compound & symmetry & functional & result \\
\hline
CeNiSn & Pnma & r²SCAN & ε_2 at 0.5 eV excluding the intraband (Drude) term 34; ε_2 at 0.75 eV excluding the intraband (Drude) term 25; ε_2 at 1 eV excluding the intraband (Drude) term 27; ε_2 at 1.25 eV excluding the intraband (Drude) term 23; ε_2 at 1.5 eV excluding the intraband (Drude) term 20; ε_2 at 2 eV excluding the intraband (Drude) term 19 \\
Zr2RhPd & Pmc21 & r²SCAN & ε_2 at 3 eV excluding the intraband (Drude) term 16; ε_2 at 5 eV excluding the intraband (Drude) term 11 \\
tetragonal Ga₂AuIrBa & P4/mmm & r²SCAN & ε_2 at 0.5 eV excluding the intraband (Drude) term 1.8; ε_2 at 0.75 eV excluding the intraband (Drude) term 1.5; ε_2 at 1 eV excluding the intraband (Drude) term 1.7; ε_2 at 1.25 eV excluding the intraband (Drude) term 2.9; ε_2 at 1.5 eV excluding the intraband (Drude) term 5.7; ε_2 at 2 eV excluding the intraband (Drude) term 11 \\
orthorhombic GaMg₅Y₆ & Cmmm & r²SCAN & ε_2 at 0.5 eV excluding the intraband (Drude) term 35; ε_2 at 0.75 eV excluding the intraband (Drude) term 22; ε_2 at 1 eV excluding the intraband (Drude) term 19; ε_2 at 1.25 eV excluding the intraband (Drude) term 21; ε_2 at 1.5 eV excluding the intraband (Drude) term 23; ε_2 at 2 eV excluding the intraband (Drude) term 18 \\
Nb6PtCu & Pm-3 & r²SCAN & ε_2 at 0.5 eV excluding the intraband (Drude) term 119; ε_2 at 0.75 eV excluding the intraband (Drude) term 95; ε_2 at 1 eV excluding the intraband (Drude) term 63; ε_2 at 1.25 eV excluding the intraband (Drude) term 58; ε_2 at 1.5 eV excluding the intraband (Drude) term 48; ε_2 at 2 eV excluding the intraband (Drude) term 30 \\
hexagonal Ag₂Mg₃Sr & P6/mmm & r²SCAN & ε_2 at 0.5 eV excluding the intraband (Drude) term 108; ε_2 at 0.75 eV excluding the intraband (Drude) term 50; ε_2 at 1 eV excluding the intraband (Drude) term 30; ε_2 at 1.25 eV excluding the intraband (Drude) term 18; ε_2 at 1.5 eV excluding the intraband (Drude) term 11; ε_2 at 2 eV excluding the intraband (Drude) term 8.7 \\
tetragonal BiPd₂Rh & P4/mmm & r²SCAN & ε_2 at 0.5 eV excluding the intraband (Drude) term 43; ε_2 at 0.75 eV excluding the intraband (Drude) term 45; ε_2 at 1 eV excluding the intraband (Drude) term 57; ε_2 at 1.25 eV excluding the intraband (Drude) term 50; ε_2 at 1.5 eV excluding the intraband (Drude) term 36; ε_2 at 2 eV excluding the intraband (Drude) term 34 \\
ZnCo4S8 & F-43m & r²SCAN & ε_2 at 0.5 eV excluding the intraband (Drude) term 45; ε_2 at 0.75 eV excluding the intraband (Drude) term 11; ε_2 at 1 eV excluding the intraband (Drude) term 9.7; ε_2 at 1.25 eV excluding the intraband (Drude) term 7.7; ε_2 at 1.5 eV excluding the intraband (Drude) term 10; ε_2 at 2 eV excluding the intraband (Drude) term 10 \\
monoclinic Ni₂LaB₂ & C2/c & r²SCAN & ε_2 at 3 eV excluding the intraband (Drude) term 11; ε_2 at 5 eV excluding the intraband (Drude) term 8.1 \\
Hf3ZrCN3 & Pm-3m & r²SCAN & ε_2 at 0.5 eV excluding the intraband (Drude) term 76; ε_2 at 0.75 eV excluding the intraband (Drude) term 19; ε_2 at 1 eV excluding the intraband (Drude) term 5.7; ε_2 at 1.25 eV excluding the intraband (Drude) term 2.9; ε_2 at 1.5 eV excluding the intraband (Drude) term 2.5; ε_2 at 2 eV excluding the intraband (Drude) term 2.2 \\
orthorhombic InZn₃Ba₂ & Fmmm & r²SCAN & ε_2 at 0.5 eV excluding the intraband (Drude) term 61; ε_2 at 0.75 eV excluding the intraband (Drude) term 40; ε_2 at 1 eV excluding the intraband (Drude) term 32; ε_2 at 1.25 eV excluding the intraband (Drude) term 23; ε_2 at 1.5 eV excluding the intraband (Drude) term 14; ε_2 at 2 eV excluding the intraband (Drude) term 6.0 \\
hexagonal Ga₃Ru₂NiZr₃ & P6̄2m & r²SCAN & ε_2 at 0.5 eV excluding the intraband (Drude) term 63; ε_2 at 0.75 eV excluding the intraband (Drude) term 43; ε_2 at 1 eV excluding the intraband (Drude) term 29; ε_2 at 1.25 eV excluding the intraband (Drude) term 27; ε_2 at 1.5 eV excluding the intraband (Drude) term 34; ε_2 at 2 eV excluding the intraband (Drude) term 22 \\
Ti5RuIr4 & P4/mmm & r²SCAN & ε_2 at 3 eV excluding the intraband (Drude) term 26; ε_2 at 5 eV excluding the intraband (Drude) term 14 \\
TaPd15Sn4 & P4/mmm & r²SCAN & ε_2 at 0.5 eV excluding the intraband (Drude) term 41; ε_2 at 0.75 eV excluding the intraband (Drude) term 41; ε_2 at 1 eV excluding the intraband (Drude) term 44; ε_2 at 1.25 eV excluding the intraband (Drude) term 53; ε_2 at 1.5 eV excluding the intraband (Drude) term 49; ε_2 at 2 eV excluding the intraband (Drude) term 33 \\
Ti8C3As2N3 & P-3m1 & r²SCAN & ε_2 at 0.5 eV excluding the intraband (Drude) term 90; ε_2 at 0.75 eV excluding the intraband (Drude) term 58; ε_2 at 1 eV excluding the intraband (Drude) term 48; ε_2 at 1.25 eV excluding the intraband (Drude) term 40; ε_2 at 1.5 eV excluding the intraband (Drude) term 27; ε_2 at 2 eV excluding the intraband (Drude) term 17 \\
tetragonal Zn₄PdRh₃ & P4/mmm & r²SCAN & ε_2 at 3 eV excluding the intraband (Drude) term 11; ε_2 at 5 eV excluding the intraband (Drude) term 5.2 \\